When the (010) surface of Ti3Co4Sb3 (space group Imm2) is calculated with r2SCAN meta-GGA, the electron work function is 4.32 eV.
When the (112) surface of LaRhPdSi2 (space group I-4m2) is calculated with r2SCAN meta-GGA, the electron work function is 3.82 eV.